compound; symmetry; functional; lowest zone-center optical phonon frequency (negative if imaginary) [1/cm]
Hf2S4Se2Zr; C2, no. 5; PET-MAD-S 1.6+D3(BJ) (machine-learned potential); 61.11
GeRhZr4; I422, no. 97; DFT-PBEsol; 74.05
Au2CuIn; I4/mmm, no. 139; DFT-PBEsol; 67.33
Cu2Sb2Se5; C2/m; rVV10; 31.36
Cu5Ni6Ta; P2/m, no. 10; SevenNet-l3i5 (machine-learned potential); 83.43
Ag2Cu3Pt; R3m, no. 160; DFT-PBEsol; 40.30
Ca2HfO6Pb; P21/c, no. 14; DFT-PBEsol; 64.16
CaPtZn2; R3m, no. 160; PET-OMat-S (machine-learned potential); 70.16
Ca3ZnAl3Sn2; P-62m; PET-OMat-S (machine-learned potential); 88.54
Mg4Ag5Bi; P4/mmm; DFT-PBEsol; 39.13
ordered Sr0.75Ca0.25S; P4/mmm, no. 123; MACE-MPA-0 (machine-learned potential); 61.71
ordered Ga0.75Al0.25P0.75Sb0.25; R3m, no. 160; DFT-PBEsol; 45.26
AlCoRh2; Fm-3m, no. 225; DFT-PBEsol; 196.6
CaMnRuSi2; I-4m2, no. 119; PET-OMat-S (machine-learned potential); 167.6
CdGaSbTe; R3m; DFT-PBEsol; 33.71
Mg2Sc2Zr; I4/mmm, no. 139; DFT-PBEsol; 120.5
Al3Hf3Pd2Rh; P-62m, no. 189; PET-OMAD-S (machine-learned potential); 97.99
Y6C2PS3; C2/m; DFT-PBEsol; 129.0
Mg2ZnZr2; I4/mmm, no. 139; DFT-PBEsol; 92.16
CuGaY2; P4/mmm, no. 123; MACE-MPA-0 (machine-learned potential); 96.51
ordered Mg0.5Cd0.5S0.75Te0.25; R3m, no. 160; MACE-MPA-0 (machine-learned potential); 31.84
BNaO4Ti; I-4, no. 82; MACE-MPA-0 (machine-learned potential); 115.0
NiP2Si; P3m1, no. 156; DFT-PBEsol; 99.33
Cl4ORuTl; C2/m, no. 12; rVV10; 49.08